r2SCAN meta-GGA predicts that cubic Sn₄Te₃S [Pm3̄m, No. 221] (remark: doubtful: the cell and its end members may not have kept one structure) has an E_mix (ref. SnTe and SnS, both Fm3̄m) of 59.77 meV atom⁻¹.